DFT results

When AlH2(CH2CHCH2)(ads) on NiAl(100) with Al termination is calculated with rev-vdW-DF2 (remark: this method missed its lab check on binding energies; some starts fell apart, so it may be short-lived), the Gibbs adsorption energy within the harmonic approximation at 200 °C and 10 Pa is -1.84 eV, the Gibbs adsorption energy within the harmonic approximation at 300 °C and 10 Pa is -1.54 eV and the Gibbs adsorption energy within the harmonic approximation at 400 °C and 10 Pa is -1.24 eV.
When Zr(N(CH3)2)4 adsorbed on Al-terminated D023-ZrAl3(110) is calculated with optB88-vdW//rev-vdW-DF2 (remark: the same calculation in rev-vdW-DF2 missed its lab check on binding energies), the Gibbs adsorption energy within the harmonic approximation at 200 °C and 10 Pa is -0.70 eV, the Gibbs adsorption energy within the harmonic approximation at 300 °C and 10 Pa is -0.31 eV and the Gibbs adsorption energy within the harmonic approximation at 400 °C and 10 Pa is 0.08 eV.